Calculated properties

crystal  symmetry  system  theory  result
Sn2SbTe2Se  Pm  -  optB88-vdW  average volume per atom 34 A^3/atom
Ti2ZrRuN4  P-6m2  on the lattice of Ti2MoRuN4  HISS  calculated band-gap energy 0.0 eV